DFT results

With CCSD(T)//ωB97X-D3(BJ), we obtain for the gas-phase dissociative ionization e⁻ + SbFBr → SbBr⁺ + F + 2 e⁻ (remark: not checked against measurements) a minimum energy thermochemically required for the reaction at 0 K of 12.54 eV. With r2SCAN+rVV10, we obtain for Pca2₁ Hf0.5Zr0.5O2 with 6.25% Al on cation sites, compensated by vacancies on 1.56% of O sites (clamped to the polar phase's (111) plane at -1% biaxial strain, in its own lowest orientation, one quasi-random Hf15Zr15Al2O63 cell) (remark: not checked against measurements) an energy referenced to the polar Pca21 film of 0.0 meV per formula unit. With scalar-relativistic r2SCAN, we obtain for an isolated neutral P–Tl atom pair (lowest electronic state found, spin-unrestricted) a number of spin-up minus spin-down electrons with the atoms 0.25 Å apart of 2, a number of spin-up minus spin-down electrons with the atoms 0.3 Å apart of 0.00, a number of spin-up minus spin-down electrons with the atoms 0.35 Å apart of 0.00, a number of spin-up minus spin-down electrons with the atoms 0.4 Å apart of 2, a number of spin-up minus spin-down electrons with the atoms 0.45 Å apart of 2 and a number of spin-up minus spin-down electrons with the atoms 0.5 Å apart of 2. Calculations on a surface Ru atom (bonded to 9 Ru, and to Cl of the adsorbate; 1.2 Å below the adsorbate-free surface's top heavy atom; one of 3 alike) beside intact adsorbed Si2Cl6 on Ru(0001) surface with a 1/4 ML p(2×2) oxygen adlayer in hcp hollow sites (coverage 0.99 per nm²) with RPBE ΔSCF on r2SCAN+rVV10 geometries (remark: its lab check passed, but had no case like this; at best metastable, as a reacted form is lower) yield a Ru 3d5/2 binding energy (referenced to the Fermi level, calibrated to one measured line) of 279.72 eV and a ΔE_B(Ru 3d5/2) relative to the substrate line of -0.27 eV. With HSE06 on r2SCAN+rVV10 geometries, we obtain for layered hexagonal (held flat) GaN with Y on 33.3% of the cation sites (clamped to the wurtzite phase's (0001) plane at 0% biaxial strain, one quasi-random Ga32Y16N48 cell) (remark: this method missed its lab check) a computed E_g (counting any defect levels) of 2.67 eV. With scalar-relativistic r2SCAN, we obtain for an isolated neutral S–Ba atom pair (lowest electronic state found, spin-unrestricted) a ⟨S**2⟩ at r = 2 Å of 0.00 and a ⟨S**2⟩ at r = 2.2 Å of 0.00. With HSEsol, we obtain for the F_O-Li_Zn complex in IGZO (InGaZnO4) (P2/m) (with its cations ordered, in its lowest form at each charge) (remark: the supercell may bias an open shell's anisotropy; not checked against measurements) a lowest principal value of the elastic dipole tensor for q = +1, E_F = E_VBM (positive = expansive) of 1.3 eV, an intermediate principal value of the force dipole tensor (elastic dipole, positive for dilation of the crystal) in the +1 charge state, E_F at the valence band top of 1.5 eV and a maximum eigenvalue of the elastic dipole tensor P_ij for q = +1 and E_F = E_VBM (positive = expansive) of 2.5 eV. Calculations on Rh(C2H4)2* → Rh(C2H4)* + C2H4* over the Si-terminated (011) facet of RhSi (MnP-type structure, b < a < c) with RPBE//rev-vdW-DF2 yield an activation energy (E_a) relative to the adsorbed reactant state of 0.73 eV. Calculations on an extra K atom in amorphous fluorosilicate glass (SiOF) with 7% F (charge +1, mean over cells) with DFT (r2SCAN) (remark: the glass is a bond-switching model) yield a Bader net charge q_B of K at the top of the migration barrier of 0.90 e, a total magnetic moment at the transition state of migration of 0 Bohr magnetons, a nearest-neighbor distance of K at the transition state of migration of 2.51 Å and a transition-state strain energy of the glass matrix for migration of 0.63 eV. With HSE06 on r2SCAN geometries, we obtain for an O atom (bonded to 1 In and 3 Zn; 2.55 Å from the defect) at interstitial H (charge -1; as H on metal; nearest metals Zn at 1.6 Å, Zn at 1.7 Å, Zn at 2.7 Å, Zn at 2.7 Å and Zn at 2.8 Å) in non-crystalline In-Zn oxide of metal composition In:Zn = 1:5 (remark: such values missed their lab check; a learned potential made the glass; usually not the lowest form at this charge) a ¹⁷O quadrupole coupling constant (C_Q) of -2.64 MHz. With HSE06 on r2SCAN geometries, we obtain for an O atom (bonded to 4 In; 2.84 Å from the defect) at interstitial H (charge +1; as a hydroxyl; nearest metals Zn at 2.6 Å, In at 2.7 Å, Zn at 2.8 Å, In at 2.9 Å and In at 3.2 Å) in amorphous In-Zn oxide (In:Zn = 5:1) (remark: such values missed their lab check; a learned potential made the glass) a ¹⁷O quadrupole coupling constant (C_Q) of -2.37 MHz. Calculations on the 180° domain wall on (10-10) in wurtzite ZnS (the zigzag inversion boundary IDB*, at -2% biaxial strain across the polar axis) with r2SCAN+rVV10 (remark: this method missed its lab check) yield a domain-wall expansion (wall-normal) of 7 pm.